| Formula | Space group | System | Functional | Remark | Result |
|---|---|---|---|---|---|
| reaction 3 Rh(acac)3(g) + 4/3 Si3H8(g) → Rh3Si4(s) + 9 CH3CCH(g) + 9 CH2CO(g) + 5/6 H2(g) + 9 H2O(g) | - | acac: acetylacetonate | r2SCAN+rVV10//rev-vdW-DF2 | this method missed its lab check, putting depositions too far uphill | reaction energy without zero-point or thermal corrections 24.33 eV; free energy change of the reaction at 200 °C, 1 bar of each gas 4.14 eV; free energy change of the reaction at 300 °C, 1 bar of each gas 0.28 eV; free energy change of the reaction at 400 °C, 1 bar of each gas -3.55 eV |
| bare InAs(110) | - | band of the symmetric Mo-O stretch of O bonded to In and Mo (one mode per cell) at the reacting site after the step MoO2Cl2 → MoO2Cl* + Cl*, 1.6 nm² cell | r2SCAN+rVV10 | the product may have lower forms | ω_harm 905 cm^-1 |
| Si dangling bond with three N back-bonds and added SH near the Si3N4 interface on the polar faces of GaN | - | 5.1 Å into the amorphous Si3N4 from interface 2, the N face, (000-1), of GaN against Si3N4 | HISS | one site in one model; a lower structure may be missing; the passivant also bonds to other atoms; its rebonding leaves an atom further out short of a bond; its depth differs with its charge; the same calculation in HSE06 missed its lab check | ε(+2/0) − E_VBM, GaN 2.30 eV |
| Mg atom occupying an Ru site in amorphous Ru46W28N26 | - | mean over sites | DFT-r2SCAN | not checked against measurements; a learned potential made the glass; the glass settled further at some sites; only 2 sites gave a value | E_sub (vs. bulk Mg and bulk Ru) -0.21 eV |
| polar orthorhombic Hf0.5Zr0.5O2 whose cation sites are 6.25% La and 6.25% Gd, with 3.12% of the O sites vacant to compensate | - | stress-free, one quasi-random Hf14Zr14La2Gd2O62 cell, uniform polarization reversal with oxygen crossing the cation planes, through Pbcm | DFT-PBEsol | not checked against measurements | switching barrier Eb 157.3 meV per formula unit; total energy change on polarization reversal with the dopant configuration frozen 34.6 meV per formula unit; ½ΔP on switching, c-axis component 70.0 μC cm⁻² |
| rhodium monosilicide (RhSi) | Pnma, orthorhombic | vacancy-assisted Cu migration, on Rh's site, paired with a vacancy of Rh, axes b < a < c | optB86b-vdW on r2SCAN geometries | the same calculation in r2SCAN missed its lab check; an upper bound | Q at fixed vacancy concentration 2.46 eV |
| a free-standing (001) film of 6 cation layers cut from polar orthorhombic (Pca21) Hf0.5Zr0.5O2 | - | polar axis c, Hf and Zr in alternate planes, 1×2 cell, with 2 × (OH⁻ added on the positive face and H⁺ added on the negative face), doped with 1 La for Hf and 1 F for O per 53 Å² cell, dopants in the middle layers | r2SCAN+rVV10 | not checked against measurements; includes a lasting rearrangement of the host | mean effective co-ordination number of lanthanum 7.7; avg. bond length (La) 2.422 Å; average Bader charge of La 2.17 e; mean cation-only coordination number of F 3; avg. bond length (F) 2.310 Å; average Bader charge of F -0.80 e |
| H3O⁺-assisted aqueous-phase cleavage of the Si-O bond at Si(OH)2-O in the ring Si(OH)2O(SiH2O)3 by H3PO4, standing for SiO2 | - | 3 further explicit waters, etchant at 1 mol/L, its parts already together, associative path | PBE0-D3(BJ)/SMD//B3LYP-D4 | this method missed its lab check; in ωB97M-V/SMD it lies below a neighboring minimum, so is no barrier from that side | Gibbs free energy of the second transition state (H transfer) relative to the separated reactants at 25 °C 57.8 kJ mol⁻¹ |
| a-Al2O3 functionalized with OH at 7.2 groups/nm² | - | O atom (bonded to C and Ti, and to Al of the surface; O-C 1.45 Å, O-Ti 1.95 Å, O-surface Al 1.84 Å) of intact adsorbed Ti(OiPr)4, coverage 0.45 per nm² | r2SCAN ΔSCF on r2SCAN+rVV10 geometries | not checked against measurements; one small patch, and a learned potential made the glass; the surface is metastable, as it has a lower form; a bond of the surface opens | O 1s core-level shift (CLS) vs. O bonded to C and Ti in gas-phase Ti(OiPr)4 1.09 eV; initial-state part of the O 1s shift (relative to O bonded to C and Ti in gaseous Ti(OiPr)4) 1.56 eV; final-state (screening) part of the O 1s shift (relative to O bonded to C and Ti in gaseous Ti(OiPr)4) -0.47 eV |
| ordered Ga0.25Al0.75P | P-43m, cubic | Ga-site As, an ordered alloy | r2SCAN with HSE06 band edges | - | zero-phonon transition energy for hole capture by the q = 0 defect 1.30 eV; dFC (hole capture, initial charge state 0) 0.18 eV; average phonon energy for hole capture in charge state 0 41 meV; lower bound to the Huang-Rhys S factor for hole capture at a centre in charge state 0 4.3; classical hole capture barrier from the configuration coordinate diagram (initial charge 0) 1.79 eV; 300 K emission peak width (FWHM) for capture of a VBM hole by the 0 charge state 0.25 eV |
| Rh(cyclo-C(CH2)CHCHCHCH)* → Rh* + cyclo-C(CH2)CHCHCHCH* on Rh(100) | - | - | r2SCAN+rVV10//rev-vdW-DF2 | the same calculation in rev-vdW-DF2 missed its lab check; an adsorbate's ring lies on the surface, and has nearly left its metal | Ea from the adsorbed reactant 0.65 eV |
| wurtzite ZnO with aluminum substituted on 4.17% of cation sites and a compensating cation-vacancy concentration of 2.08% of cation sites | - | stress-free, one quasi-random Zn45Al2O48 cell | DFT-PBEsol | - | lattice parameter a 3.222 Å; c-axis length 5.197 Å |
| ordered Mg0.5Zn0.5O | Pmc2_1, orthorhombic | Zn-site Ce, an ordered alloy | r2SCAN with HSE06 band edges | an unsure finite-size correction; such peaks were too low in GaN; not checked against measurements | PL band maximum ħω_max for radiative capture of a VBM hole in charge state +1 1.28 eV |
| reaction Ni(dmap)2* + H* → Ni(dmap)* + Hdmap* on Ni/Si-terminated NiSi(111) | - | Hdmap: 1-dimethylamino-2-propanol, dmap: 1-dimethylamino-2-propoxide | harmonic transition-state theory on rev-vdW-DF2 | this method missed its lab check on barriers; the saddle is only one stage's, and another may be higher; the barrier may be far too high, as the path may not begin at the reactant's lowest pose; DFT didn't follow the whole path | log10 of the forward rate constant in s⁻¹ at 200 °C, per site at unit coverages -21.0; log10 of the forward rate constant in s⁻¹ at 300 °C, per site at unit coverages -15.2; log10 of the forward rate constant in s⁻¹ at 400 °C, per site at unit coverages -11.1 |
| hexagonal lanthanum(III) oxide | P-3m1, trigonal | O-site N, net spin 2 μB at charge +3 and 1 μB at charge +2 | DFT-r2SCAN | one charge is never the lowest (negative U) | offset ΔQ of the potential energy curve minima for charge states +3 and +2 4.13 amu^½ Å; largest atomic displacement between the +3 and +2 charge states 0.40 Å |
| wurtzite GaN with Be on 4.17% of the cation sites and Si on 4.17% of the cation sites | - | stress-free, one quasi-random Ga44Be2Si2N48 cell, lowest unconstrained path found for polarization reversal in 48 formula units | HSE06 on r2SCAN+rVV10 geometries | not checked against measurements | switching barrier Eb 108.2 meV per formula unit |